We ran SOGGA11 on an I-for-Se substitution (site 8 of 8) in In5Ga3Se8 in Pm (1/16 substitution) (remark: doubtful: it includes the strain energy of another functional's geometry) and found that its energy of substitution is 1.57 eV.
We ran MACE-MPA-0 (machine-learned potential) on Fe2PtAl3 in P4/mmm and found that its volume is 12.5 Å³ per atom.
When Ni2Pd3AuZn6 in I4mm is calculated with PBEsol, the volume is 13.2 Å³ per atom.
We ran r²SCAN on a Cl-for-F substitution in MgVF6 in R-3 (1/24 substitution) and found that its spin polarization around the Fermi energy is 99.92 %, its total magnetization of the cell is 4 μ_B and its largest on-site spin moment is 0.845 μ_B.
We ran LDA on In substituting for Al (next to 9 Al and 3 Ga) in Ag3Ga2Al6 in R-3m (1 in 24) (remark: doubtful) and found that its electronic DOS in a window of about ±0.4 eV centered on the Fermi energy is 0.330 states/eV per atom.
We ran HISS on a neutral O interstitial in V2W in I4/mmm (27-atom cell) and found that its electronic DOS in a window of about ±0.4 eV centered on the Fermi energy is 0.703 states/eV per atom.
We ran HSEsol on the (11-20) surface of strontium hexafluorogermanate (SrGeF6) in R-3m (3.6 Å thick) and found that its theoretical VBM–CBM gap is 8.39 eV.
We ran vdW-DF2 on full-Heusler TiRu2Si and found that its longitudinal acoustic velocity (polycrystalline average) is 6.549 km s⁻¹, its transverse sound velocity v_t of the polycrystalline aggregate is 3.632 km s⁻¹ and its Debye temperature from elastic wave velocities is 496.1 K.
We ran r²SCAN on a P-for-O substitution in aluminum orthoniobate (AlNbO4) in F-43m (1/16 substitution) and found that its unit-cell edge length a is 8.144 Å, its ⟨d⟩ from the doped site to its 2 NNs is 2.407 Å and its volume change per atom is -4.639 %.
When tetragonal PbTiO3 in P4mm is calculated with r2SCAN0, the theoretical largest energy gap near the Fermi level is 4.081 eV and the theoretical energy gap between occupied and unoccupied states is 4.081 eV.
When neutral antisite Sr on the Ba sublattice in Ba6Sr2Pd in Fm-3m (cell size N_atoms = 36) is calculated with r²SCAN, the average displacement of first-nearest-neighbor atoms away from the defect site is -0.018 Å and the greatest distance moved by any host atom is 0.042 Å.
When CaHf2Ni9 in C2/m is calculated with r2SCAN+rVV10, the electronic DOS in a window of about ±0.4 eV centered on the Fermi energy is 0.865 states/eV per atom, the spin polarization around the Fermi energy is -26.66 % and the largest on-site spin moment is 0.320 μ_B.
We ran mTASK on an Y-for-In substitution in indium monophosphide (InP) (1/16 substitution) and found that its theoretical largest energy gap near the Fermi level is 2.029 eV and its theoretical energy gap between occupied and unoccupied states is 2.029 eV. Experiment gives undoped InP (sphalerite, F-43m) a band gap of 1.35 eV (at Γ).
When a Sr-for-K substitution in KLaTa2O6 in Fm-3m (1/4 substitution) is calculated with LDA (remark: doubtful: it includes the strain energy of another functional's geometry), the energy of substitution is -0.53 eV.
We ran HSE06 on the (0 1 0) surface of Ag2AuGaF6 in C2/m (4.3 Å thick) and found that its theoretical minimum vertical band gap is 3.511 eV.
When a Zn-for-Ga substitution in Zr5Co2Ga in I4/mcm (1/4 substitution) is calculated with r²SCAN, the electronic DOS in a window of about ±0.4 eV centered on the Fermi energy is 1.015 states/eV per atom.
When a neutral vacancy on the Na sublattice in post-perovskite sodium trifluorozincate in Cmcm (30-atom supercell, referenced to the pure elements) is calculated with SevenNet-l3i5 (machine-learned potential), the formation energy E_f is 5.16 eV.
When a neutral In-on-Al antisite (site 2 of 3) in Sr2Zn3InAl4 in P-4m2 (30-atom cell, from the pure elements) is calculated with PBEsol, the formation energy E_f is -0.04 eV.
We ran PBEsol on the (1 0 0) surface of Ni4Cu3 in I4/mmm (6.2 Å thick) and found that its WF is 4.67 eV.
We ran r²SCAN on a P-for-N substitution (site 2 of 2) in CdSiN2 in Pna21 (1/16 substitution) and found that its theoretical largest energy gap near the Fermi level is 1.421 eV and its theoretical energy gap between occupied and unoccupied states is 1.421 eV.
When Al4SbP3 in P-43m is calculated with evGW0@r2SCAN, the theoretical VBM–CBM gap is 1.45 eV.
When Th2Tl2Au2Se5S in Amm2 is calculated with HSE06, the energy at which optical absorption first reaches 10 per micrometre is 2.949 eV, the spectral reflectance at 589 nm is 29.62 %, the refractive index at 589 nm is 3.388, the k (589 nm) is 0.000, the refractive index at 193 nm is 1.820 and the k (193 nm) is 2.012.
We ran vdW-DF2 on a neutral vacancy on the Zn sublattice (9-fold site) in Zn13Al2 in R-3m (supercell of 30 atoms, under zinc-rich conditions) (remark: doubtful: it includes the strain energy of another functional's geometry) and found that its formation energy E_f is 0.09 eV.
We ran rMS-RPBEl on U2O2Cl5 in Cmmm and found that its largest on-site spin moment is 1.588 μ_B.